Simulation summary

an independent-particle absorption spectrum (r²SCAN+rVV10, shifted to HSE06's gap) predicts that orthorhombic Mg$_2$HfSe$_4$ (#65) (gap: HSE06, wavelength: 589, thickness: 500) has a computed absorption onset relative to the band gap of 0.04 eV, a n(589 nm) of 3.08 and a refractive-index anisotropy at 589 nm of 0.726. an independent-particle absorption spectrum (r²SCAN, shifted to HSE06's gap) gives orthorhombic potassium stannate (K$_2$SnO$_3$) (#62) (gap: HSE06, wavelength: 589, thickness: 500) a computed absorption onset relative to the band gap of 0.16 eV, a n(589 nm) of 1.74 and a refractive-index anisotropy at 589 nm of 0.039. r²SCAN+U predicts that cubic Ni$_7$O$_8$ (#225) (gap: own, wavelength: 589, thickness: 500) has a computed absorption onset relative to the band gap of 0.47 eV, a computed Kane parameter E$_p$ for the transition across the lowest direct bandgap of 0.00 eV, a n(589 nm) of 2.96 and a refractive-index anisotropy at 589 nm of 0.045. an independent-particle absorption spectrum (r²SCAN, shifted to G0W0's gap) predicts that orthorhombic Ga$_3$AlN$_4$ (#31) (gap: G0W0, wavelength: 589, thickness: 500) has a computed absorption onset relative to the band gap of 0.01 eV, a n(589 nm) of 2.17 and a refractive-index anisotropy at 589 nm of 0.027. r²SCAN+U predicts that LaVO3 (Pnma) (gap: own, wavelength: 589, thickness: 500) has a computed absorption onset relative to the band gap of 0.08 eV, a computed Kane parameter E$_p$ for the transition across the lowest direct bandgap of 0.02 eV, a n(589 nm) of 2.07 and a refractive-index anisotropy at 589 nm of 0.651. an independent-particle absorption spectrum (r²SCAN, shifted to G0W0's gap) predicts that tetragonal CsScGeSe$_4$ (#82) (gap: G0W0, wavelength: 589, thickness: 500) has a computed absorption onset relative to the band gap of 0.17 eV, a n(589 nm) of 2.21 and a refractive-index anisotropy at 589 nm of 0.134. an independent-particle absorption spectrum (r²SCAN, shifted to HSE06's gap) gives trigonal ZrIBr (#157) (gap: HSE06, wavelength: 589, thickness: 500) a computed absorption onset relative to the band gap of 0.14 eV, a n(589 nm) of 3.35 and a refractive-index anisotropy at 589 nm of 1.740. an independent-particle absorption spectrum (r²SCAN, shifted to HSE06's gap) predicts that triclinic LiSi$_3$BO$_8$ (#1) (gap: HSE06, wavelength: 589, thickness: 500) has a computed absorption onset relative to the band gap of 0.96 eV, a n(589 nm) of 1.55 and a refractive-index anisotropy at 589 nm of 0.008. an independent-particle absorption spectrum (r²SCAN, shifted to HSE06's gap) predicts that triclinic Rb$_5$GeO$_3$(NH)(NH$_2$) (#2) (gap: HSE06, wavelength: 589, thickness: 500) has a computed absorption onset relative to the band gap of 0.52 eV, a n(589 nm) of 1.69 and a refractive-index anisotropy at 589 nm of 0.046. an independent-particle absorption spectrum (r²SCAN, shifted to HSE06's gap) predicts that monoclinic LiBe$_4$In$_4$Al$_5$Si$_6$N$_{20}$ (#7) (gap: HSE06, wavelength: 589, thickness: 500) has a computed absorption onset relative to the band gap of 0.32 eV, a n(589 nm) of 2.14 and a refractive-index anisotropy at 589 nm of 0.044. an independent-particle absorption spectrum (r²SCAN+rVV10, shifted to HSE06's gap) predicts that trigonal MgAl$_2$Se$_4$ (#164) (gap: HSE06, wavelength: 589, thickness: 500) has a computed absorption onset relative to the band gap of 1.20 eV, a n(589 nm) of 2.48 and a refractive-index anisotropy at 589 nm of 0.079. an independent-particle absorption spectrum (r²SCAN, shifted to HSE06's gap) gives orthorhombic Cs$_4$Sb$_2$IBrCl$_{10}$ (#65) (gap: HSE06, wavelength: 1550, thickness: 500) a computed absorption onset relative to the band gap of 0.31 eV and a refractive-index anisotropy at 1550 nm of 2.769. an independent-particle absorption spectrum (r²SCAN, shifted to HSE06's gap) gives monoclinic SnNbO$_3$F (#14) (gap: HSE06, wavelength: 589, thickness: 500) a computed absorption onset relative to the band gap of 0.19 eV, a n(589 nm) of 2.33 and a refractive-index anisotropy at 589 nm of 0.176. r2SCAN meta-GGA predicts that cubic Li$_6$Mg$_6$GaAlP$_8$ (#216) (gap: own, wavelength: 1030, thickness: 500) has a computed absorption onset relative to the band gap of 0.10 eV, a computed Kane parameter E$_p$ for the transition across the lowest direct bandgap of 2.31 eV, a n(1030 nm) of 2.58 and a refractive-index anisotropy at 1030 nm of 0.000.